According to r²SCAN+rVV10 on r²SCAN geometries, one impact of a neutral 14 eV Ar atom on graphite(0001) surface (incident at 45° from the normal, on a line that passes 1.42 Å from C at the top and 0.43 Å from C at the top, slab at 0 K, at the moment of the greatest force on the projectile) (remark: not checked against measurements; one trajectory, not a mean) has a potential energy change ΔE_pot from the resting slab and far-off projectile of 4.14 eV.

According to rev-vdW-DF2 on r²SCAN+rVV10 geometries, the reaction Si-Si + HF → Si-F + H-Si of one molecule with one Si-Si bond in Si40O70 model of amorphous SiOₓ with x = 1.75 (at one 2.29 Å bond picked for a low transition state, with the attacked Si bonded to 3 O and 1 Si, and the leaving Si to 3 O and 1 Si at angles of 100°, 109° and 120° to the bond) (remark: not checked against measurements; the glass is a bond-switching model) has a relative energy ΔE of the reactant complex (free gas + empty glass = 0) of 0.27 eV.

At the LAK with a full core hole on r²SCAN geometries level, an O atom (neighbours Ga at 1.88 Å (which has 4 O), Zn at 2.03 Å (4 O), Zn at 2.05 Å (4 O); 3.58 Å from the defect) at an O vacancy (charge +2; the missing O was bonded to 1 In and 2 Ga; nearest metals In at 1.8 Å, Ga at 2.1 Å, Ga at 2.9 Å, Zn at 3.2 Å and Ga at 3.3 Å) in amorphous mixed oxide of indium, gallium and zinc in the atomic proportions 1:2:1 (1 eV broadening, energy scale calibrated to ZnO's measured peak) (remark: not checked against measurements; a learned potential made the glass) shows a σ_peak (O K-edge absorption, 1st of 3 peaks) of 1.67 Mb, an O K-edge absorption cross section at the 2nd of 3 peaks of 0.66 Mb and an O K-edge XANES peak cross-section (peak 3 of 3) of 0.46 Mb.

According to PBEsol on r²SCAN+rVV10 geometries, a free-standing (001) film of 6 cation layers cut from anatase (I41/amd) TiO2 (2×2 cell, with 1 × (3 O replaced by 2 N) on each face per 57 Å² cell) (remark: not checked against measurements) has a surface energy γ (mean of both faces, relative to the crystal and free NH3 and H2O at 0 K) of 2.23 J/m^2, an energy to replace 3 O of the bare film with 2 N, using NH3 and producing H2O (negative if favored) of 4.013 eV and an abs. face-to-face vacuum-level offset of 0.00 eV.

At the ωB97X-D3(BJ) level, gaseous HfH3(SH)⁻ (doublet, anion of: trihydrido(sulfanyl)hafnium) shows a net Hirshfeld charge on the Hf atom of 0.14 e, a Hirshfeld charge q per single-atom H ligand on the central Hf of -0.26 e, a total Hirshfeld charge of the mercapto group of -0.36 e, a Hf Hirshfeld spin population of 0.85, a Hirshfeld spin on each terminal H bound directly to the central Hf of 0.02 and a Hirshfeld spin population on the sulfanyl ligand of 0.08.

At the optB88-vdW//r²SCAN+rVV10 level, the reaction MoCl5 → MoCl4* + Cl* at a full inhibitor layer of ethanol (bound by EtOH → C2H5O* + ½ H2; 4.2 per nm²), less one molecule per cell, on bare Pt(111) (1.67 nm² cell) (remark: not checked against measurements; from a constrained structure, not a true saddle; the inhibitors move aside, over an unknown barrier) shows an E_TS relative to the separated reactants of -0.98 eV, an activation energy E_a referenced to the adsorbed state of 0.49 eV and an E_TS(inhibited) − E_TS(uninhibited), each at its best site of 1.37 eV.

According to scalar-relativistic ωB97M-V, the rubidium–iodine neutral-atom pair in isolation (lowest electronic state found, classical scattering by the repulsive part of the potential, by centre-of-mass energy) (remark: not checked against measurements) has a diffusion cross section at 100 eV of 5.90 Å², a diffusion cross section at 300 eV of 3.52 Å², a diffusion cross section at 1000 eV of 1.88 Å² and a diffusion cross section at 3000 eV of 0.983 Å².

At the transition-state theory on HSE06-D3(BJ)//r²SCAN+rVV10 level, the reaction O-H* + Mo(PhEt)2 → O-Mo(PhEt)(PhEt·H)* (Mo(PhEt)2 = bis(ethylbenzene)molybdenum) at a full inhibitor layer of (dimethylamino)trimethylsilane (bound by SiMe3(NMe2) + H* → SiC3H9* + C2H7N; 2.8 per nm²), less one molecule per cell, on amorphous SiO2 film surface with an areal OH density of 4.1/nm² (1.45 nm² cell, gas at 10 Pa) (remark: not checked against measurements; a spectator ligand has slipped on or left its metal; from a constrained structure, not a true saddle; one patch of a glass that a learned potential made; the slab has a lower form; with estimated vibrations) shows an Arrhenius activation energy of the surface reaction starting from the adsorbed state at 250 °C of 2.68 eV, a lg(k/s⁻¹) for the reaction starting from the adsorbed state, 250 °C of -13.1, a log10(k_rev/s⁻¹) at 250 °C of -1.5 and a log10 of the reaction probability at 250 °C of -23.6.

At the r²SCAN level, ThCr2Si2-type LaIr2Si2 (r2SCAN structure) shows a ⟨v_F⟩ of 6.50 ×10⁵ m/s.

At the r²SCAN+rVV10 level, the band of the bend of OH bonded to two Hf (the higher in wavenumber of 2 such; 3 modes per cell) at the reacting site before the step O-H* + HfI4 → O-HfI3* + HI on hydroxylated m-HfO2(-111) surface (OH coverage: 2.3 nm⁻² terminal, 2.3 nm⁻² bridging) (1.3 nm² cell) (remark: such values missed their lab check in r2SCAN+rVV10) shows an ω_harm (intensity-weighted mean) of 1087 cm^-1 and a harmonic frequency ω of the deuterated analog (D for H) of 788 cm^-1.

According to transition-state theory on optB88-vdW//r²SCAN+rVV10, the reaction RuO4 → RuO3* + O* at a full inhibitor layer of 3-hexyne (bound by hexyne → C6H9* + ½ H2; 3.2 per nm²) on clean ruthenium (0001) surface (1.57 nm² cell, gas at 10 Pa) (remark: not checked against measurements; from a constrained structure, not a true saddle; its electronic state is in doubt; the adsorbed precursor is ionized, so this holds only at about one per cell; the top may be a constrained point on the way into the layer; with estimated vibrations) has an Arrhenius activation energy of the surface reaction starting from the adsorbed state at 250 °C of 0.23 eV and a lg(k/s⁻¹) for the reaction starting from the adsorbed state, 250 °C of 9.4.

At the r²SCAN ΔSCF on r²SCAN+rVV10 geometries level, an O atom (in C4H12HfO4; bonded to C and Hf, and to Si of the surface; one of 2 alike) of reacted Hf(OMe)4 (turned into C4H12Cl2HfO4 (with Cl2 from the slab, on Si)) on Cl/Si(100)-(2×1) (1 ML, one Cl per dimer atom) (coverage 0.85 per nm²) (remark: not checked against measurements; other products may be lower) shows a ΔBE(O 1s) vs. O bonded to C and Hf in Hf(OMe)4(g) of 1.02 eV, an initial-state part of the O 1s shift (relative to O bonded to C and Hf in gaseous Hf(OMe)4) of 2.79 eV and a final-state (screening) part of the O 1s shift (relative to O bonded to C and Hf in gaseous Hf(OMe)4) of -1.77 eV.